First-principles data

acac adsorbed on Mo(321), acac: acetylacetonate
functional: rev-vdW-DF2
net Bader charge on the adsorbate: -1.69 e
work function change on adsorption (one adsorbate per 1.11 nm²): -0.25 eV
highest harmonic wavenumber of the adsorbate: 3028 cm-1

cyclic C(CH2CH3)CH2CH2CHCH adsorbed on the Ir(211) surface
functional: rev-vdW-DF2
net Bader charge on the adsorbate: -0.03 e
work function change on adsorption (one adsorbate per 1.09 nm²): -0.99 eV
highest harmonic wavenumber of the adsorbate: 3066 cm-1

RhCl adsorbed on Rh(111) already carrying 7.9 O adatoms per square nanometre, slab area 1.01 × 10⁻¹⁴ cm² per cell
functional: rev-vdW-DF2
remark: the layer rearranges into a higher form than its reference, and a lower one may exist; the search may have missed a lower arrangement of the layer
net Bader charge on the adsorbate: 0.13 e
work function change on adsorption: -0.42 eV
highest harmonic wavenumber of the adsorbate: 276 cm-1

imidazole adsorbed on amorphous SiO2 with 2.1 OSiMe3 and 2.1 OH per nm², coverage 0.69 per nm², intact
functional: r²SCAN+rVV10
remark: distant slab atoms move, so it may depend on the cell's size; one small patch, and a learned potential made the glass; the surface is metastable, as it has a lower form
net Bader charge on the adsorbate: 0.08 e
vacuum level shift on adsorption: -0.38 eV

H2 adsorbate on a tetragonal MoSi2(112) slab with Si termination and a pre-existing Si adlayer of 12.1 atoms/nm², slab area 1.24 × 10⁻¹⁴ cm² per cell
functional: rev-vdW-DF2
net Bader charge on the adsorbate: -0.01 e
work function change on adsorption: 0.00 eV
highest harmonic wavenumber of the adsorbate: 4259 cm-1

benzaldehyde adsorbed on TiN(111), with a full layer of O in the places of the next N, and H on one O in three, molecular adsorption, coverage 1.08 nm⁻²
functional: r²SCAN+rVV10
remark: an idealized termination; a bond of the surface opens
net Bader charge on the adsorbate: -0.86 e
work function change on adsorption: 0.76 eV

SiBr4/hydroxylated m-ZrO2(-111), bridging OH density 4.5 nm⁻², molecular adsorption, coverage 0.75 nm⁻²
functional: r²SCAN+rVV10
remark: partly dissociated, with a bond stretched by over 18%; a bond of the surface opens
net Bader charge on the adsorbate: 0.15 e
vacuum level shift on adsorption: 1.14 eV

CH3C(CH2)NCCHN/CoAl(110) with mixed Al/Co termination
functional: rev-vdW-DF2
net Bader charge on the adsorbate: -2.64 e
work function change on adsorption (one adsorbate per 0.91 nm²): -0.66 eV
highest harmonic wavenumber of the adsorbate: 3027 cm-1

SiH2I on the Si-terminated C49-TiSi2(021) surface (a < c < b)
functional: rev-vdW-DF2
net Bader charge on the adsorbate: -0.25 e
work function change on adsorption (one adsorbate per 1.36 nm²): -0.09 eV
highest harmonic wavenumber of the adsorbate: 2158 cm-1

HCOOH adsorbed at the bare (001) face of β-Mo2N, molecular adsorption, coverage 0.69 nm⁻²
functional: r²SCAN+rVV10
remark: the surface is metastable, as it has a lower form
net Bader charge on the adsorbate: -1.02 e
work function change on adsorption: -0.10 eV

WCl5/a-InGaZnO4, clean amorphous surface, molecular adsorption, coverage 0.86 nm⁻²
functional: r²SCAN+rVV10
remark: partly dissociated, with a bond stretched by over 18%; one small patch, and a learned potential made the glass; a bond of the surface opens
net Bader charge on the adsorbate: -0.20 e
vacuum level shift on adsorption: 0.23 eV
magnitude of the adsorbate's Hirshfeld spin moment: 1.01 μB

CHF3 on an a-Al2O3 surface with an OH density of 7.2 nm⁻², molecular adsorption, coverage 0.90 nm⁻²
functional: r²SCAN+rVV10
remark: one small patch, and a learned potential made the glass; the surface is metastable, as it has a lower form
net Bader charge on the adsorbate: -0.03 e
vacuum level shift on adsorption: 0.03 eV

CCHC* on Ru(0001)
functional: rev-vdW-DF2
net Bader charge on the adsorbate: -0.97 e
work function change on adsorption (one adsorbate per 1.02 nm²): -0.13 eV
highest harmonic wavenumber of the adsorbate: 3030 cm-1

SiH3SiHSiH3 adsorbed on Si-terminated CoSi2(111)
functional: rev-vdW-DF2
remark: a bond is so stretched that an adsorbate may be little more than its pieces; some starts fell apart, so it may be short-lived
net Bader charge on the adsorbate: -0.16 e
work function change on adsorption (one adsorbate per 1.12 nm²): -0.30 eV
highest harmonic wavenumber of the adsorbate: 2160 cm-1

HfCp(NMe2)3 adsorbed on hydroxylated monoclinic HfO2(-111), with 2.3 terminal OH, 2.3 bridging OH and 2.3 H2O per nm², molecular adsorption, coverage 0.76 nm⁻²
functional: r²SCAN+rVV10
net Bader charge on the adsorbate: 0.07 e
vacuum level shift on adsorption: -0.64 eV

W(C6H6)* on W(110)
functional: rev-vdW-DF2
net Bader charge on the adsorbate: 0.11 e
work function change on adsorption (one adsorbate per 1.14 nm²): -0.98 eV
highest harmonic wavenumber of the adsorbate: 3121 cm-1